Computed values

We ran PBEsol on rescaled r2SCAN geometries on the W_Cu-B_i pair in copper (Cu) (space group #225) (108-site supercell, 2.28 Å apart, sharing 3 host neighbours, B beside 6 Cu) (remark: not checked against measurements; the lone B has another site of nearly the same energy) and found that its binding energy (positive for attraction) is 0.475 eV.